Simulation summary

We ran r2SCAN+rVV10 on the reaction OH* + H* → O* + H2(g) (elimination from an adsorbed fragment; the group's H leaves with the other site's H) at two bonded surface atoms (In-OH and N-H) on otherwise clean InN(10-10) surface (1.61 nm² simulation cell) (remark: not checked against measurements; a spin crossing wasn't calculated; the surface rearranged as it relaxed) and found that its E_a (relative to the path's starting point) is 4.92 eV.

We ran r2SCAN+rVV10 on the ligand transfer O* + BBr3 → O-BBr2* + Br*, which hands Br to a top Si atom (originally bonded to 4 O) on amorphous SiO2 (1.4 free OH per nm²) (in-plane supercell area: 1.45 nm2) (remark: not checked against measurements; one patch of a glass that a learned potential made; the site is in a strained three-membered ring; the surface is metastable, as it has a lower form) and found that its ΔE‡ relative to the adsorbed state is 0.29 eV, its transition state energy with respect to the separated reactants is -0.23 eV, its E_b,rev is 1.75 eV and its E_a,overall (largest rise from any state to a later one) is 0.29 eV.

When the etch step (*Si)3Si(OH) + H2O(g) + NH3(g) → (*Si)2Si(OH)2 + *SiH + NH3(g) (H2O breaking the Si-Si back bond, with NH3 as the proton's relay) on H-covered Si(111) with one adatom bound to each topmost Si (lateral cell size: 1.15 nm²) is calculated with RPBE//r2SCAN+rVV10 (remark: r2SCAN+rVV10 missed its lab check on barriers; a higher saddle may lie on the way; the saddle covers only part of the step), the intrinsic activation barrier (referenced to the adsorbed reactants) is 2.69 eV, the TS energy relative to isolated reactants is 2.21 eV and the reverse activation barrier with respect to the adsorbed final state is 1.75 eV.

We ran RPBE//r2SCAN+rVV10 on the reaction N-H* + N-B(NH2)2* → (N)2B(NH2)* + NH3 (condensation; following N-H* + BCl3 → N-BCl2* + HCl and then N-BCl2* + NH3 → N-BCl(NH2)* + HCl and then N-BCl(NH2)* + NH3 → N-B(NH2)2* + HCl; the grafted B is bonded to one NH of the surface) on β-phase Si3N4(0001) at coverages of 6.0 NH2 nm⁻² and 6.0 NH nm⁻² (computational cell spanning 1.50 nm^2) (remark: not checked against measurements; a higher saddle may lie on the way; the saddle covers only part of the step) and found that its activation energy is 1.97 eV and its reverse activation barrier E_a,r with respect to the adsorbed products is 0.28 eV.

We ran RPBE//r2SCAN+rVV10 on the etch step (*Ge)2SiCl2 + H(g) → (*Ge)SiHCl2 + *Ge• (H• breaking the Si-Ge back bond, from the Si side; once the site has reacted with 1 Cl2) on Si0.5Ge0.5(100)(2×1) with two Cl per dimer (one on each atom) (site with one Si having initial d(Si–Cl) = 2.03, 2.09 Å and d(Si–Ge) = 2.37, 2.43 Å, breaking the 2.43 Å bond, cell area 1.22 nm²) (remark: r2SCAN+rVV10 missed its lab check on barriers; a lower path may exist; for an etchant aimed at that atom, though a free one may go elsewhere; includes the strain of a crowded layer; one random arrangement of the alloy; semilocal DFT tends to lower or remove radicals' barriers; the saddle may be that of another motion) and found that its intrinsic activation barrier (referenced to the adsorbed reactants) is 0.20 eV, its TS energy relative to isolated reactants is 0.29 eV, its E_a (reverse) is 1.82 eV and its overall activation barrier ΔE‡ (largest uphill difference between any state and a subsequent one) is 0.29 eV.

We ran rev-vdW-DF2//r2SCAN+rVV10 on the etch step CF3I(g) → CF3 (on 1 O) + I (on 1 Al), with the surface's O-Al and O-Al formed, and O-Al parted (CF3I breaking its C-I bond) on adsorbate-free amorphous Al2O3 (lateral cell size: 1.11 nm²) (remark: not checked against measurements; one patch of a glass that a learned potential made) and found that its intrinsic activation barrier (referenced to the adsorbed reactants) is 1.28 eV, its TS energy relative to isolated reactants is 0.77 eV and its E_a (reverse) is 2.38 eV.

We ran RPBE//r2SCAN+rVV10 on the etch step (*Ge)(*GeH)2Ge(NH2) + H2O(g) → (*Ge)(*GeH)Ge(NH2)(OH) + *GeH2 (H2O breaking the Ge-Ge chain bond) on Ge(110), with one H on each top Ge atom (1.36 nm² cell) (remark: r2SCAN+rVV10 missed its lab check on barriers) and found that its intrinsic activation barrier (referenced to the adsorbed reactants) is 2.60 eV, its TS energy relative to isolated reactants is 2.48 eV and its E_a (reverse) is 0.80 eV.

We ran r2SCAN+rVV10 on the reaction Ga(CH3)3(g) → Ga(CH3)2* + CH3* (dissociative adsorption; Ga(CH3)2 goes to the As atom and CH3 to the Ga atom) at two bonded surface atoms (bare Ga and bare As) on clean GaAs(111)A-2×2 (1.66 nm² cell) (remark: this method missed its lab check on barriers) and found that its transition-state energy relative to the adsorbed state is 0.04 eV, its E_TS relative to separated reactants is -0.63 eV, its energy barrier of the reverse step is 0.60 eV and its E_a,overall (largest energy increase from any state to a later one) is 0.04 eV.